Q: What does r²SCAN shifted to the HSE06 gap give for As1 Ga1 O1 Sr1 (P6₃mc, hexagonal)?
A: The refractive index at long wavelengths is 2.60, the electronic permittivity is 6.78, the refractive index at 589 nm is 3.02, the birefringence at long wavelengths is 0.516, the birefringence at 589 nm is 0.957 and the onset of direct absorption at 1 per μm is 2.17 eV.

Task: estimate the r²SCAN shifted to the HSE06 gap result for Bi1 H1 Mg2 (Pnma, orthorhombic).
Answer: refractive index at long wavelengths 3.55, electronic permittivity 12.6, refractive index at 589 nm 4.96, birefringence at long wavelengths 0.264, birefringence at 589 nm 0.704 and onset of direct absorption at 1 per μm 1.36 eV